Calculated properties

[RPBE on rescaled r2SCAN geometries] intermetallic ScAl (Pm-3m, no. 221): bulk density of states at the Fermi energy = 0.407 states/(eV atom)